DFT results

When an O atom (bonded to 2 In, 1 Ga and 1 Zn; 3.84 Å from the defect) at interstitial H (charge -1; as H on metal; nearest metals In at 1.8 Å, Ga at 2.6 Å, Zn at 2.7 Å, Zn at 2.7 Å and In at 2.7 Å) in amorphous InGaZnO_x (In/Ga/Zn molar ratio 2/1/1) is calculated with HSE06 on r2SCAN geometries (remark: such values missed their lab check; a learned potential made the glass; usually not the lowest form at this charge; includes a lasting rearrangement of the glass), the ¹⁷O quadrupole coupling C_Q (eQV_zz/h) is -2.24 MHz. We ran LAK on r2SCAN geometries on an O atom (bonded to 2 In and 1 Zn; to 3 In and 1 Zn without the defect; 2.12 Å from the defect) at an O vacancy (charge +2; the missing O was bonded to 3 In and 2 Zn; nearest metals Zn at 2.2 Å, In at 2.4 Å, In at 2.4 Å, Zn at 2.4 Å and In at 2.6 Å) in In-Zn-O in the amorphous phase (In:Zn at. ratio 1:2) (remark: such values missed their lab check; a learned potential made the glass) and found that its ¹⁷O quadrupole coupling C_Q (eQV_zz/h) is 4.11 MHz. When an O atom (bonded to 1 In and 2 Ga; 2.82 Å from the defect) at an O vacancy holding one H (charge -1; as H on metal; the missing O was bonded to 1 In, 2 Ga and 1 Zn; nearest metals Ga at 1.9 Å, Ga at 2.2 Å, In at 2.3 Å, Ga at 2.9 Å and Zn at 3.0 Å) in reduced-density amorphous InGaZnO₄ (ρ = 4.75 g cm⁻³) is calculated with LAK on r2SCAN geometries (remark: such values missed their lab check; a learned potential made the glass; metals trap two of the electrons, and in HSE06 such forms are almost never as stable as charge +1), the ¹⁷O quadrupole coupling C_Q (eQV_zz/h) is 5.16 MHz. We ran LAK on r2SCAN geometries on an O atom (bonded to 2 In and 2 Zn; 3.47 Å from the defect) at an O vacancy holding one H (charge +1; as H on metal; the missing O was bonded to 1 In and 3 Zn; nearest metals Zn at 1.7 Å, In at 2.1 Å, Zn at 2.2 Å, Zn at 2.5 Å and Zn at 3.1 Å) in In-Zn-O in the amorphous phase (In:Zn at. ratio 1:3) (remark: such values missed their lab check; a learned potential made the glass) and found that its ¹⁷O quadrupole coupling C_Q (eQV_zz/h) is -1.86 MHz. When an O atom (neighbours Zn at 1.95 Å (which has 4 O), Zn at 1.97 Å (3 O), Zn at 2.00 Å (4 O), In at 2.30 Å (5 O); 1.88 Å from the defect) at an O vacancy (charge +2; the missing O was bonded to 1 In and 3 Zn; nearest metals In at 2.0 Å, Zn at 2.4 Å, Zn at 2.4 Å, Zn at 2.5 Å and Zn at 3.1 Å) in amorphous InGaZnO_x (In/Ga/Zn molar ratio 1/1/4) is calculated with LAK on r2SCAN geometries (remark: such values missed their lab check; a learned potential made the glass), the ¹⁷O quadrupole coupling C_Q (eQV_zz/h) is -1.84 MHz and the quadrupolar asymmetry parameter ηQ is 0.29. We ran r2SCAN on an O atom (bonded to 2 In and 1 Ga; 3.73 Å from the defect) at an O vacancy holding one H (charge -1; as H on metal; the missing O was bonded to 3 In and 1 Ga; nearest metals Ga at 1.4 Å, In at 2.0 Å, In at 2.5 Å, In at 3.6 Å and Ga at 3.9 Å) in amorphous InGaZnO_x (In/Ga/Zn molar ratio 3/1/1) (remark: such values missed their lab check; a learned potential made the glass; metals trap two of the electrons, and in HSE06 such forms are almost never as stable as charge +1) and found that its ¹⁷O quadrupole coupling C_Q (eQV_zz/h) is 5.34 MHz and its quadrupolar asymmetry parameter ηQ is 0.37. We ran LAK on r2SCAN geometries on an O atom (bonded to 1 In and 2 Ga at 1.83 to 2.14 Å) in In-Ga-O in the amorphous phase (In:Ga at. ratio 3:1) (quenched sample no. 4, free of defects) (remark: such values missed their lab check; a learned potential made the glass) and found that its ¹⁷O quadrupole coupling C_Q (eQV_zz/h) is 4.82 MHz. When an O atom (bonded to 2 In and 1 Ga; to 2 In and 2 Ga without the defect; 2.65 Å from the defect) at an O vacancy holding one H (charge +1; as H on metal; the missing O was bonded to 2 In and 1 Ga; nearest metals Ga at 1.7 Å, In at 2.1 Å, In at 2.8 Å, Ga at 3.1 Å and Ga at 3.2 Å) in In-Ga-O in the amorphous phase (In:Ga at. ratio 1:1) is calculated with LAK on r2SCAN geometries (remark: such values missed their lab check; a learned potential made the glass), the ¹⁷O quadrupole coupling C_Q (eQV_zz/h) is 3.98 MHz.